CdHg4As2I4 (P21), neutral As-on-Hg antisite (site 3 of 4), 44-atom cell, from the pure elements / r2SCAN meta-GGA / formation enthalpy: 1.86 eV
ordered In0.5Al0.5N (Pmn2_1, orthorhombic), neutral V(N) (site 3 of 4), 32-atom supercell, referenced to the pure elements / r2SCAN meta-GGA / formation enthalpy: 4.59 eV
ZnAl (P4/nmm, tetragonal), neutral V(Zn), 32-atom supercell, Zn-rich conditions / DFT-LDA (remark: doubtful: it includes the strain energy of another functional's geometry) / formation enthalpy: 0.60 eV
In5GaP4Sb2 (Cm, monoclinic), neutral Sb(i), 36-atom supercell, referenced to the pure elements / HSE06 hybrid DFT (remark: doubtful: it includes the strain energy of another functional's geometry) / formation enthalpy: 2.60 eV
LaMn4Al8 (I4/mmm, tetragonal), neutral Mn(i), 26-atom supercell, referenced to the pure elements / MACE-MPA-0 (machine-learned potential) (remark: not the ground state) / formation enthalpy: 2.02 eV
ordered Hf0.25Zr0.75Se1.5Te0.5 (P3m1, trigonal), neutral Se(i), 36-atom supercell, referenced to the pure elements / HSE06+D3(BJ) (remark: doubtful: it includes the strain energy of another functional's geometry) / formation enthalpy: 1.27 eV
TiTa2NbC4 (P4/mmm, tetragonal), neutral Nb(Ti), 32-atom supercell, referenced to the pure elements / HSE06 hybrid DFT (remark: doubtful: it includes the strain energy of another functional's geometry) / formation enthalpy: 0.84 eV
Al5P2Sb3 (R3m), neutral P vacancy (site 2 of 2), 70-atom cell, from the pure elements / r2SCAN meta-GGA (remark: doubtful) / formation enthalpy: 4.07 eV
CsYbCoS3 (Cmcm, orthorhombic), neutral Yb(i), 36-atom supercell, referenced to the pure elements / DFT (PBEsol) (remark: doubtful) / formation enthalpy: -2.63 eV
LaRuPd2Al4 (R-3m), neutral Pd-on-Al antisite (13-fold site), 32-atom cell, from the pure elements / HSE06 hybrid DFT (remark: doubtful: it includes the strain energy of another functional's geometry) / formation enthalpy: 1.29 eV
Sn2Si9C (P3m1, trigonal), neutral V(Sn) (next to 4 Si), 36-atom supercell, referenced to the pure elements / DFT (PBEsol) / formation enthalpy: 0.93 eV
V3Co13 (Amm2, orthorhombic), neutral Co(V) (next to 10 Co and 2 V), 32-atom supercell, V-rich conditions / BEEF-vdW (remark: doubtful: it includes the strain energy of another functional's geometry) / formation enthalpy: -0.17 eV
Sc4AsS3 (I4/mmm, tetragonal), neutral V(Sc) (next to 1 As and 5 S), 32-atom supercell, referenced to the pure elements / DFT (PBEsol) / formation enthalpy: 1.87 eV
NiCu5Al2 (P4/mmm, tetragonal), neutral Cu(Al) (next to 8 Cu and 4 Ni), 32-atom supercell, referenced to the pure elements / PET-OMAD-S (machine-learned potential) / formation enthalpy: 1.34 eV
TiTaNb2Co12 (R3m), neutral Co-on-Nb antisite (site 2 of 2), 48-atom cell, from the pure elements / r2SCAN meta-GGA (remark: doubtful: the cells may differ in a second way, such as a distortion that only some of them made, so their differences needn't come from the stated change) / formation enthalpy: -1.14 eV
Ba3Zr2O6 (I4/mmm), neutral Ba vacancy (8-fold site), 33-atom cell, from the pure elements / MACE-MPA-0 (machine-learned potential) / formation enthalpy: 0.78 eV